First-principles data

ordered Hf₁.₇₅Ti₀.₂₅N in No. 44
functional: r²SCAN+SOC
ΔE_f: -1.35 eV/atom

ordered Ge₀.₂₅Sn₀.₆₂₅Si₀.₁₂₅ in No. 35
functional: PBEsol
ΔE_f: 0.16 eV/atom

Ga₃In₃PSb₅ in No. 8
functional: optB88-vdW
remark: doubtful: it includes the strain energy of another functional's geometry
ΔE_f: -0.09 eV/atom

Ag2CuSi in P4/mmm
functional: vdW-DF3-opt1
ΔE_f: 0.22 eV/atom